| crystal | symmetry | functional | result |
|---|---|---|---|
| TiCuFeAl | F4̄3m | r2SCAN | c44 112.5 GPa; Poisson's ratio (Hill) 0.311; aggregate compressional wave velocity VP 6.573 km s⁻¹; speed of sound (shear waves, polycrystal) 3.444 km s⁻¹; Debye temperature derived from elastic moduli 491.4 K |
| Rb2LiCrH6 | P-3m1 | PBEsol | c44 4.36 GPa; maximum atom-resolved spin moment 2.852 μ_B; magnetocrystalline anisotropy energy (positive for an easy axis) -0.007 meV/atom; magnetocrystalline anisotropy energy density (positive for an easy axis) -0.079 MJ/m³; orbital contribution to the magnetic moment of the most magnetic element -0.017 μ_B; Poisson's ratio (Hill) 0.256 |